{"formula": "Cd₂HgZn₃Te₆", "sg": "No. 6", "xc": "HSE06", "computed widest gap near the Fermi level [eV]": 1.362, "computed gap between filled and empty levels [eV]": 1.362}
{"formula": "Cd₂Zn₂STe₃", "sg": "No. 6", "xc": "TASK", "computed widest gap near the Fermi level [eV]": 2.020, "computed gap between filled and empty levels [eV]": 2.020}
{"formula": "Mg₂HgZn₃Te₆", "sg": "No. 156", "case": "bromine-on-tellurium substitution (site 1 of 6), 1 in 18", "xc": "r²SCAN", "computed widest gap near the Fermi level [eV]": 0.638, "computed gap between filled and empty levels [eV]": 0.000}
{"formula": "RbMg₄Sb₃", "sg": "No. 123", "case": "neutral rubidium self-interstitial, 32-atom cell", "xc": "HSE06", "computed widest gap near the Fermi level [eV]": 1.447, "computed gap between filled and empty levels [eV]": 0.000}
{"formula": "InGa₂AlP₄", "sg": "No. 156", "case": "tin-on-indium substitution, 1 in 4", "xc": "GAM", "computed widest gap near the Fermi level [eV]": 1.402, "computed gap between filled and empty levels [eV]": 0.000}
{"formula": "NaCl-type SrO", "xc": "WC", "computed widest gap near the Fermi level [eV]": 3.220, "computed gap between filled and empty levels [eV]": 3.220, "experimental value": "band gap 5.7 eV"}
{"formula": "CsSnF₃", "sg": "No. 62", "xc": "HSE06", "computed widest gap near the Fermi level [eV]": 4.728, "computed gap between filled and empty levels [eV]": 4.728}
{"formula": "ZrSiO₄", "sg": "No. 141", "case": "platinum-on-zirconium substitution, 1 in 6", "xc": "M11-L", "computed widest gap near the Fermi level [eV]": 2.046, "computed gap between filled and empty levels [eV]": 1.606, "experimental value": "undoped ZrSiO4 (body-centred tetragonal, I41/amd): band gap 6.5 eV (approximate experimental value)"}
{"formula": "Ba₃SSe₂", "sg": "No. 15", "case": "arsenic-on-sulfur substitution, 1 in 6", "xc": "HSE06", "computed widest gap near the Fermi level [eV]": 1.065, "computed gap between filled and empty levels [eV]": 1.006, "net spin moment of the cell [μB]": 1}
{"formula": "HfZrSn₂S₈", "sg": "No. 119", "case": "neutral missing tin atom (site 1 of 2), 24-atom cell", "xc": "GW (G0W0 from r²SCAN)", "computed widest gap near the Fermi level [eV]": 1.091, "computed gap between filled and empty levels [eV]": 1.091}
{"formula": "Rb₂MnHgCl₆", "sg": "No. 139", "case": "sulfur-on-chlorine substitution, 1 in 18", "xc": "r²SCAN", "remark": "not the ground state", "computed widest gap near the Fermi level [eV]": 0.898, "computed gap between filled and empty levels [eV]": 0.000}
{"formula": "In6AlP7", "sg": "R3m", "case": "Zn substituting for In (site 4 of 6), 16.7% Zn", "xc": "HSE06", "computed widest gap near the Fermi level [eV]": 1.015, "computed gap between filled and empty levels [eV]": 0.000}
{"formula": "Cs₂AgAuCl₆", "sg": "No. 139", "case": "tellurium-on-chlorine substitution (next to 1 Ag), 1 in 24", "xc": "HSE06", "remark": "doubtful", "computed widest gap near the Fermi level [eV]": 0.952, "computed gap between filled and empty levels [eV]": 0.952}
{"formula": "HgZn3S4", "sg": "Pm", "case": "Te substituting for S (site 5 of 8), 1 in 16", "xc": "HSEsol", "computed widest gap near the Fermi level [eV]": 1.702, "computed gap between filled and empty levels [eV]": 1.702}
{"formula": "Mg₃ZnGe₂O₈", "sg": "No. 166", "case": "antimony-on-germanium substitution, 1 in 4", "xc": "B3PW91", "remark": "doubtful: the moment doesn't fit the electron count, so bands are partly filled on this k-mesh", "computed widest gap near the Fermi level [eV]": 1.891, "computed gap between filled and empty levels [eV]": 0.000, "net spin moment of the cell [μB]": 0.778, "largest spin moment on one atom [μB]": 0.242}
{"formula": "MgCd₅S₆", "sg": "No. 156", "case": "tellurium-on-sulfur substitution (site 2 of 6), 1 in 18", "xc": "DD-PBE0", "computed widest gap near the Fermi level [eV]": 2.380, "computed gap between filled and empty levels [eV]": 2.380}